At the r2SCAN ΔSCF on r2SCAN+rVV10 geometries level, a C atom (bonded to H, 2 C and Ni) of intact adsorbed NiCp2 on clean Mo(110) (surface coverage 0.89 nm⁻²) (remark: not checked against measurements; partly dissociated, with a bond stretched by over 18%; at best metastable, as a reacted form is lower) shows an EB(C 1s) + Φ(adsorbate-free surface) − EB(C 1s of C bonded to 4 H in gas-phase CH₄) of -2.11 eV, an initial-state C 1s binding energy shift (vs. C bound to 4 H in gaseous CH₄, work function of the adsorbate-free surface added) of 2.17 eV and a final-state (FS) term of the C 1s CLS (ref. C bound to 4 H in CH₄ gas, adsorbate-free surface WF added) of -4.28 eV.

At the DFT-r2SCAN level, an O atom (bonded to 1 In and 2 Ga at 1.81 to 2.08 Å) in amorphous In-Ga mixed oxide with a molar In-to-Ga ratio of 1:2 (no defects, quench #8) (remark: such values missed their lab check; a learned potential made the glass) shows a ¹⁷O NMR quadrupolar coupling parameter C_Q of 4.71 MHz and an asymmetry parameter of the nuclear quadrupole interaction of 0.38.

At the r2SCAN on HSE06 geometries level, Zn on La's site in hexagonal La2O3 (P-3m1) (charge +2, spin 3/2, about C3v symmetry, nucleus: O with 1 Zn at 2.00 Å and 3 La at 2.43 to 2.61 Å, 3.13 Å from the atom with the most spin, mean of 3 alike) (remark: a lower, rearranged state exists; the ground state is unsure) shows a ¹⁷O CQ of -2.62 MHz and an integrated spin magnetization in the atom's Voronoi volume of 0.090 electrons.

At the PBEsol on r2SCAN geometries level, vacancy-mediated Hf diffusion in Al₃Ni₂ (P-3m1) (substitutional on the Al site, paired with V_Al) (remark: not checked against measurements; the host rearranges differently round the pair and the lone vacancy; in the lowest pair an atom of Ni has filled the Al vacancy and left its own site empty) shows a solute–vacancy binding energy (positive = attractive) of 0.86 eV.

According to PBE0-D3(BJ)/SMD//B3LYP-D4, Si–F bond cleavage in Si(OH)₃-F by H2O in aqueous solution (extra explicit H2O: 2, medium: pure water, mechanism: associative) (remark: this method missed its lab check) has a Gibbs free energy of the reactant complex relative to the separated reactants at 25 °C of 4.0 kJ/mol, a Gibbs energy of activation Δ‡G for TS1 measured from the isolated reactants (formation of the Si-O bond, 25 °C) of 38.8 kJ/mol, a G(first intermediate, adduct) − G(separated reactants) at 25 °C of 36.2 kJ/mol, a free energy of intermediate 2 (an adduct) with respect to the isolated reactants at 25 °C of 59.9 kJ/mol, a relative Gibbs energy of transition state 3 (Si-F cleavage and 2 H transfers, separated reactants = 0, 25 °C) of 74.9 kJ/mol and a relative free energy of the product complex (PC) at 25 °C, with the sum of the isolated reactants set to zero of 29.1 kJ/mol.

At the r2SCAN+rVV10//rev-vdW-DF2 level, solid Ga(py)I3 (P-1 phase, molecular solid, 2 formula units in each primitive cell) (remark: the same calculation in rev-vdW-DF2 missed its lab check on differences between like compounds; melting and decomposition are ignored; a very soft mode may overstate the entropy and pressure) shows a log₁₀(P_sat/Pa) at 125 °C of 0.8.

At the r2SCAN with HSE06 band edges level, vanadium (V, which isn't a vacancy) on Y's site in rhombohedral YOF (R-3m) (remark: less sure for a partly filled d or f shell; the host's gap may be too narrow; this method missed its lab check) shows a (+2/+1) double donor level above the valence band of 2.47 eV, a (+2/+1) double donor level below the conduction band of 4.17 eV, a (+1/0) donor level above the valence band of 3.18 eV, a (+1/0) donor level below the conduction band of 3.46 eV, a (0/-1) acceptor level above the valence band of 4.86 eV and a (0/-1) acceptor level below the conduction band of 1.78 eV.

According to transition-state theory with Eckart tunneling on PW6B95-D3(BJ)//ωB97X-D3(BJ), the metathesis reaction Co(CH₂CHCH₂)(CO)₃ + SiCl₄ → CoCl(CO)₃ + SiCl₃CH₂CHCH₂ in the gas phase (remark: not checked against measurements; needs a change of spin, so may be far slower; another path, which needs no crossing of spins, may set the rate) has a decadic logarithm of the infinite-pressure rate coefficient in cm³ s⁻¹ molecule⁻¹ for the triplet route at 100 °C of -31.1, a decadic logarithm of the infinite-pressure rate coefficient in cm³ s⁻¹ molecule⁻¹ for the triplet route at 200 °C of -27.3, a decadic logarithm of the infinite-pressure rate coefficient in cm³ s⁻¹ molecule⁻¹ for the triplet route at 300 °C of -24.9 and a decadic logarithm of the infinite-pressure rate coefficient in cm³ s⁻¹ molecule⁻¹ for the triplet route at 400 °C of -23.1.

At the r2SCAN on HSE06 geometries level, S on O's site in HfZrO4 (Pc) (polar orthorhombic phase, Hf and Zr in alternate (001) planes, charge -1, spin 1/2, on the O site with 1 Hf and 2 Zr at a mean 2.11 Å, about C1 symmetry) shows a combined contribution of all hafnium atoms to the net spin magnetisation of 0.10 electrons, a combined contribution of all oxygen atoms to the net spin magnetisation of 0.28 electrons, a combined contribution of all sulfur atoms to the net spin magnetisation of 0.01 electrons and a combined contribution of all zirconium atoms to the net spin magnetisation of 0.60 electrons.

At the r2SCAN+rVV10 level, acetic acid adsorbed on hydroxylated α-Al2O3(1-102), with 4.1 terminal OH and 4.1 bridging OH per nm² (coverage 0.82 per nm², intact) (remark: a bond of the surface opens) shows a distortion energy of the surface on adsorption of 3.79 eV, a deformation energy of the adsorbate of 2.79 eV, an interaction energy between the deformed adsorbate and the deformed surface of -8.65 eV and an adsorption energy contribution from nonlocal vdW correlation of -0.38 eV.

At the PBEsol ΔSCF on r2SCAN+rVV10 geometries level, a C atom (in CH3N; bonded to 3 H and N) of the adsorbed product of the step NMe2* → NMe* + CH3* (earlier: NMe2 is adsorbed alone) on clean Co(0001) (surface coverage 1.19 nm⁻²) (remark: not checked against measurements; the product may have lower forms) shows a core-level C 1s binding-energy shift (relative to C bonded to 3 H and N in gaseous HNMe2, after adding the adsorbate-free surface's work function) of -1.18 eV.

According to r2SCAN+rVV10, an individual Sb atom on an uncovered NiAl(110) substrate has a minimum adatom–Ni distance in the ground-state adsorption geometry of 2.54 Å, a Δz from the clean surface's topmost atom, at the most stable binding site of 1.92 Å, a net Bader charge at the lowest-energy adsorption site of -0.44 e and an adatom local spin magnetic moment, magnitude, by Hirshfeld analysis at the energetically most favorable site of 0.00 Bohr magnetons.